Within r²SCAN+rVV10, I41/a BaWO4(001) on I41/amd BaCu2O2(001) is found to have a separation work of 0.922 J/m², a shortest interatomic distance across the interface of 1.90 angstrom and a dipole potential step across the interface of 0.435 eV. P63/mmc VP(10-10) on Fm-3m SrS(100) was studied in r²SCAN+rVV10 (remark: this method failed a lab check: work of separation), where its separation work equals 0.442 J/m². tetragonal WO3(001)/orthorhombic K2S3(010) was studied in r²SCAN+rVV10 with HSE06 band edges, where its VBO (film − the substrate) equals -1.49 eV and its CBO (film − the substrate) equals -2.19 eV. Ni3Si on Si(110) was studied in r²SCAN with HSE06 band edges, where its φBn equals 0.479 eV and its φBp equals 0.640 eV. Within r²SCAN+rVV10 with HSE06 band edges, Fm-3m MgS(100) on I4/mmm BaO2(001) is found to have a VBO (film − the substrate) of 1.21 eV and a CBO (film − the substrate) of 1.18 eV. a cubic Si(110)/orthorhombic La3TaO7(001) junction was studied in r²SCAN+rVV10, where its separation work equals 1.86 J/m², its shortest interatomic distance across the interface equals 1.69 angstrom and its dipole potential step across the interface equals 2.24 eV. Within r2SCAN, hexagonal TaZrB4 (space group No. 191) is found to have a density of 9.05 g/cm^3, a formation energy with respect to competing phases of 13 meV/atom, an energy of cohesion of 7.29 eV/atom and a density of states at the Fermi energy of 0.21 per eV per atom. a trigonal ZrTe2(0001)/rhombohedral CdCl2(0001) junction was studied in r²SCAN+rVV10, where its shortest interatomic distance across the interface equals 3.91 angstrom and its dipole potential step across the interface equals 0.0615 eV.